Simulation summary

formula, space group, case, functional, remark, result
Ru(PF3)3 surface species on a RuAl(100) slab with aluminum termination, -, -, RPBE//rev-vdW-DF2, "the same calculation in rev-vdW-DF2 missed its lab check; some starts fell apart, so it may be short-lived", "formation energy (against Ru(s), HF(g), PH3(g) and H2(g)) -6.12 eV"
"AlN (wurtzite), Mg content 8.33% and Ti content 8.33% of cation sites", -, "σ = 0, single SQS configuration, Al40Mg4Ti4N48", GGA-PBEsol, -, static permittivity perpendicular to c (at fixed strain) 9.13; static permittivity along c (at fixed strain) 11.77
gas-phase reaction Zr(OtBu)4 + H2S → Zr(OtBu)3(SH) + tBuOH, -, -, r2SCAN-D4//PBE0-D3(BJ), not checked against measurements, reaction enthalpy at 298 K 33.9 kJ/mol
Re at the Σ5 (001) twist grain boundary in bcc Mo, -, "replacing Mo at the most open boundary site, coverage of one solute atom per 0.99 nm²", r2SCAN meta-GGA, this method missed its lab check, segregation energy from a substitutional site in bulk Mo (negative if bound) -0.03 eV
oxygen vacancy near the a-SiO2/a-InGaZnO4 interface, -, "2.2 Å into the amorphous InGaZnO4 from interface 2, total charge 0, reaction: the O vacancy + H2 → 2 H on its cations", r2SCAN meta-GGA, one path at one site in one model; an end point may not be fully relaxed; the products have a lower arrangement; not checked against measurements, reverse barrier 1.18 eV; reaction energy (final less initial state) -0.32 eV
reaction Rh(acac)(cod)(g) → Rh(s) + 29/4 C(s) + CO2(g) + 19/4 CH4(g), -, "acac: acetylacetonate, cod: 1,5-cyclooctadiene", optB88-vdW//rev-vdW-DF2, "this method missed its lab check, putting depositions too far uphill", electronic reaction energy -4.48 eV; reaction free energy with each gas at 1 bar (200 °C) -7.93 eV; reaction free energy with each gas at 1 bar (300 °C) -8.57 eV; reaction free energy with each gas at 1 bar (400 °C) -9.19 eV
AlCl3 adsorbed on an amorphous SiO2 surface with 2.1 –OTMS and 2.1 OH per nm², -, "intact molecule, surface coverage 0.69 nm^-2", RPBE-D3//r2SCAN+rVV10, "not checked against measurements; distant slab atoms move, so it may depend on the cell's size; one small patch, and a learned potential made the glass; the surface is metastable, as it has a lower form", adsorption energy (against half a free Al2Cl6 molecule) -0.72 eV
gas-phase silylation Pt(MeCp)(CH3)3 + SiH4 → Pt(SiH3)(CH3)3 + MeCpH, -, MeCpH: 1-methylcyclopentadiene, transition-state theory with Eckart tunneling on ωB97M-V//ωB97X-D3(BJ), not checked against measurements, "log10 of the rate constant in cm³ molecule⁻¹ s⁻¹ (100 °C, high-pressure limit) -34.8; log10 of the rate constant in cm³ molecule⁻¹ s⁻¹ (200 °C, high-pressure limit) -30.5; log10 of the rate constant in cm³ molecule⁻¹ s⁻¹ (300 °C, high-pressure limit) -27.6; log10 of the rate constant in cm³ molecule⁻¹ s⁻¹ (400 °C, high-pressure limit) -25.5"
amorphous InGaZnO4, -, "In atom (bonded to 4 O; to 5 O without the defect; 1.91 Å from the defect) at an O vacancy (charge 0; the missing O was bonded to 2 In and 1 Ga; nearest metals In at 1.9 Å, In at 1.9 Å, Ga at 3.0 Å, In at 3.1 Å and Ga at 3.5 Å)", LAK on r2SCAN geometries, "such values missed their lab check, which had only other elements; a learned potential made the glass", quadrupole coupling C_Q of ¹¹⁵In 161 MHz
antipolar orthorhombic (Pbca) HfO2 with Sc on 12.5% of the cation sites and Ta on 12.5% of the cation sites, -, "stress-free, one quasi-random Hf24Sc4Ta4O64 cell", GGA-PBEsol, not checked against measurements, shortest edge of the pseudocubic cell 4.966 Å; middle edge of the pseudocubic cell 5.028 Å; longest edge of the pseudocubic cell 5.195 Å
BaZnSn, #194, r2SCAN lattice parameters and atomic positions, LAK, -, ballistic conductance per area (across the (0001) plane) 0.0454 ×10¹⁵ S/m²; ballistic conductance per area (across the (10-10) plane) 0.0810 ×10¹⁵ S/m²; ballistic conductance per area (across the (11-20) plane) 0.0814 ×10¹⁵ S/m²; ballistic conductance per area (across the (10-11) plane) 0.0776 ×10¹⁵ S/m²
thermal atomic layer deposition of RuSi from sequential pulses of RuCl4 and then SiH3N(CH3)2 on the Ru/Si-terminated (110) surface of CsCl-type RuSi, -, "doses: 10 Pa for 2 s then 100 Pa for 10 s, with 5 s purges", a mean-field microkinetic model on RPBE//rev-vdW-DF2 (worse than guessing on published processes), "this model missed its lab check; growth from the precursor alone may be false; some by-products' volatility is assumed; saturation is unsure, as dense layers rebuild the surface", lowest temperature of the ALD window (scanned from 50 to 400 °C) 200 °C; highest temperature of the ALD window (scanned from 50 to 400 °C) 200 °C
a-In-Zn-O (cation ratio In:Zn = 1:2), -, "O atom (bonded to 4 Zn; 2.78 Å from the defect) at an O vacancy holding two H (charge 0; as two H on metals; the missing O was bonded to 2 In and 2 Zn; nearest metals Zn at 1.9 Å, In at 2.1 Å, In at 2.2 Å, Zn at 3.0 Å and Zn at 3.3 Å)", r2SCAN meta-GGA, not checked against measurements; a learned potential made the glass; with the core hole its sign may differ, initial-state O 1s binding-energy shift (relative to its element's mean in the defect-free film) 0.19 eV; initial-state O 1s binding-energy shift (relative to the same atom without the defect) -0.20 eV
the reaction CH3C(CH3)NH* → CH3C(CH3)N* + H* on Co/Si-terminated CoSi(100), -, -, r2SCAN+rVV10//rev-vdW-DF2, the same calculation in rev-vdW-DF2 missed its lab check; the slab's lower magnetic state isn't used, activation barrier from the adsorbed reactant 1.19 eV; energy of the transition state relative to the gas-phase reactant -0.77 eV
gaseous (3-dimethylaminopropyl)dimethylindium (InMe2(dmp)), -, "C atom (bonded to 2 H, N and C), isolated molecule", r2SCAN ΔSCF on r2SCAN+rVV10 geometries, "its lab check passed, but lacked some of these elements", "core-level C 1s binding energy (from the vacuum level, calibrated to one measured line) 291.39 eV; core-level C 1s binding-energy shift (relative to C bonded to 4 H in gaseous CH4) 0.55 eV; initial-state part of the C 1s shift (relative to C bonded to 4 H in gaseous CH4) 1.61 eV; final-state (screening) part of the C 1s shift (relative to C bonded to 4 H in gaseous CH4) -1.06 eV"
gas-phase reaction Si(OCH3)3(CH2CH2CH3) + SiH3NHSiH3 → Si(OCH3)2(N(SiH3)2)(CH2CH2CH3) + CH3OH, -, second reactant: a molecular model of an imide bridge; surface modeled: silicon nitride, ωB97X-D3(BJ), -, reaction entropy at 298 K and 1 bar -29.0 J/(mol K); zero-point contribution to the reaction enthalpy 1.1 kJ/mol